CuRu2NbTa2 (P4mm, no. 99) by PET-OMat-S (machine-learned potential) (remark: doubtful: it relaxed to a cell whose proportions differ from the given one's by over 8%) -> bulk modulus K 215 GPa
CuZr6As2 (P-62m, no. 189) by DFT (PBEsol) -> bulk modulus K 132 GPa
Cu5AgSn2Sb2 (Pm) by r2SCAN meta-GGA -> bulk modulus K 91 GPa
AuSr2 (Pnnm, no. 58) by DFT (PBEsol) -> bulk modulus K 23 GPa
Rh4Nb4As3P (Pm, no. 6) by PET-MAD-S 1.6 (machine-learned potential) -> bulk modulus K 206 GPa
Rh2Mo (Pnma, no. 62) by DFT (PBEsol) -> bulk modulus K 300 GPa
Ni2Co3Si10 (I4/mmm, no. 139) by SevenNet-0 (machine-learned potential) -> bulk modulus K 150 GPa
Ru5CrV6 (Immm, no. 71) by r2SCAN meta-GGA -> bulk modulus K 269 GPa
AlLaB2O6 (R-3, no. 148) by SevenNet-0+D3(BJ) (machine-learned potential) -> bulk modulus K 146 GPa
Co3GaAl3 (R-3m) by SevenNet-l3i5 (machine-learned potential) -> bulk modulus K 147 GPa
PtIr5 (P4/mmm, no. 123) by PET-MAD-S 1.6 (machine-learned potential) -> bulk modulus K 271 GPa
Nb2V2C3 (C2/m) by DFT (PBEsol) -> bulk modulus K 240 GPa